DFT results

[BEEF-vdW] hafnium nitride (Hf5N4) (space group I4/m), (100) surface plane, film thickness 10.6 Å: electronic density of states near the Fermi level (within about 0.2 eV) = 0.502 states/eV per atom
[DFT-LDA] ScZrPtPd intermetallic, slab model of the (110) surface, thickness: approx. 9 Å: electronic density of states near the Fermi level (within about 0.2 eV) = 0.949 states/eV per atom
[r2SCAN meta-GGA] VPd (space group P4/mmm), (110) surface, 7.5 Å film: electronic density of states near the Fermi level (within about 0.2 eV) = 0.979 states/eV per atom, degree of spin polarisation around EF = 31.78 %, largest on-site spin moment = 2.419 μB
[r2SCAN+rVV10] MoCr4 intermetallic (space group I4/m), (100) surface plane, film thickness 12.9 Å: electronic density of states near the Fermi level (within about 0.2 eV) = 0.776 states/eV per atom
[optPBE-vdW] Sc2Pt2Ga intermetallic, slab model of the (100) surface, film thickness ~8 Å, plane indexed on the ordered lattice, In replacing the outermost Ga atoms: electronic density of states near the Fermi level (within about 0.2 eV) = 0.724 states/eV per atom
[DFT (PBEsol)] dimolybdenum nitride (100) (space group Pmmn), film thickness 7.2 Å: electronic density of states near the Fermi level (within about 0.2 eV) = 0.659 states/eV per atom
[DFT (PBEsol)] TiCu2Al (space group Fm-3m): electronic density of states near the Fermi level (within about 0.2 eV) = 0.417 states/eV per atom, Fermi-surface average of vF = 5.055 10⁵ m/s
[DFT (PBEsol)] Co2PtNi2 intermetallic (space group R-3m), (10-11) surface plane, film thickness 4.4 Å: electronic density of states near the Fermi level (within about 0.2 eV) = 1.514 states/eV per atom, degree of spin polarisation around EF = -73.34 %, largest on-site spin moment = 1.946 μB